First-principles data

Task: estimate the r²SCAN result for CuSiY in No. 63.
Answer: a-axis lattice constant 4.107 Å, unit-cell parameter b 7.101 Å, lattice parameter c 7.655 Å, density ρ 5.372 g/cm3, nearest-neighbor distance averaged over all atoms 2.593 Å and average nearest-neighbor distance around Y (CN = 12) 3.045 Å

Task: estimate the HSE06 result for La₂MgO₆Zr in No. 146.
Answer: ΔE_f -3.5 eV per atom

Task: estimate the r²SCAN result for AlAsHgSeTe₃ in No. 1.
Answer: ΔE_f -0.2 eV per atom

Task: estimate the WC result for CrRuTaZr in No. 99.
Answer: magnetic moment per atom 0.1 Bohr magnetons per atom

In the lab, HgTe (F-43m) shows a thermal conductivity of 2 W/(m K) (298 K, undoped). In the lab, unstrained HgTe (F-43m) shows a thermal conductivity of 0.02 W/(cm K), or 2 W/(m K). In the lab, unstrained HgTe (sphalerite, F-43m) shows a thermal conductivity of 2 W/(m K) (300 K).
Q: What does PBEsol give for HgTe in F-43m (+2.4% biaxial strain in the (001) plane) (remark: doubtful: two programs disagree under PBEsol)?
A: The mean κ_lat (T = 300 K) is 2.494 W/m·K, the basal-plane (⊥ c) lattice thermal conductivity at room temperature is 2.552 W/m·K, the phonon thermal conductivity along the c-axis at room temperature is 2.379 W/m·K and the average lattice thermal conductivity of the isotopically pure crystal at room temperature is 2.506 W/m·K.

Task: estimate the PET-OMat-S (machine-learned potential) result for InGa2P2Sb in Imm2.
Answer: V/N 26 Å³/atom

Q: What does rSCAN give for GaIn₃Sb₂ in No. 164?
A: The ΔE_f is 0.1 eV per atom.

Q: What does r²SCAN give for Ag₂Sc₃Zn in No. 123 (on the lattice of Sc3Cu2Zn) (remark: without LO-TO splitting)?
A: The highest Γ-point phonon frequency is 248 cm^-1.

Task: estimate the SevenNet-l3i5 (machine-learned potential) result for CaO₂SSn in No. 99.
Answer: elastic constant C44 20.57 GPa, ν (Hill average) 0.310, isotropic aggregate V_P 5.392 km/s, polycrystalline shear wave velocity 2.828 km/s and Debye temperature Θ_D from the average sound velocity 361.7 K

Task: estimate the optPBE-vdW result for Br₆F₃La₂Y in No. 12.
Answer: V/N 32 Å³/atom

Task: estimate the r²SCAN+D4 result for distrontium diphosphate in No. 12 (remark: doubtful).
Answer: harmonic average of the effective mass of holes over crystal directions 2.723 mₑ

In experiments on unstrained ZnTe (zincblende, F-43m), the static permittivity is 10.4.
Q: What does PBEsol+U give for ZnTe in F-43m (+3% shear strain between [001] and [110]) (remark: doubtful)?
A: The ε(0) is 11.

Task: estimate the rVV10 result for Bi₃La₃Se₂TeY₃ in No. 8.
Answer: electronic DOS in a window of about ±0.4 eV centered on the Fermi energy 0.492 states/eV per atom

Q: What does PET-OMAD-S (machine-learned potential) give for AlAs₂BaCu in No. 119?
A: The ΔE_f is -0.7 eV per atom.

Task: estimate the r²SCAN result for CdLa₃O in No. 221.
Answer: ΔE_f -1.4 eV per atom

Task: estimate the r²SCAN result for In4N2PAs in I-4 (-1.5% biaxial strain in the (001) plane).
Answer: softest optical mode frequency at q = 0 (negative if unstable) 71.74 cm^-1

Task: estimate the MACE-MPA-0 (machine-learned potential) result for In₃SbSe₂ in No. 139 (+0.8% uniaxial strain along [110]).
Answer: strain energy 0.384 meV/atom and uniaxial stress (tension positive) 0.561 GPa

Task: estimate the HSE06 result for SSeSr₂ in No. 123.
Answer: calculated minimum direct band gap 3.258 eV

Task: estimate the r²SCAN result for Al₂AsB₂P₃ in No. 156 (remark: without LO-TO splitting).
Answer: highest Γ-point phonon frequency 730 cm^-1

Task: estimate the LDA result for In4Al2P3As3 in P3m1 (at 4 GPa).
Answer: V/N 23 Å³/atom

Q: What does HSE06 give for Ba3SrTa2O9 in P-3m1 (+2% biaxial strain in the (0001) plane, other dimensions held)?
A: The calculated energy gap is 4.8 eV.

Q: What does SOGGA give for K₂NbO₆Ta in No. 8 (remark: doubtful: it includes the strain energy of another functional's geometry)?
A: The ΔE_f is -2.6 eV per atom.

Task: estimate the r²SCAN result for wurtzite-derived Mg₂N₃Sb in No. 36 (-0.8% uniaxial strain along [001]).
Answer: softest optical mode frequency at q = 0 (negative if unstable) 140.8 cm^-1, mean κ_lat (T = 300 K) 41.95 W/m·K and average lattice thermal conductivity of the isotopically pure crystal at room temperature 43.53 W/m·K

Q: What does PBEsol give for BaIrTe in No. 187?
A: The B_0 is 73 GPa.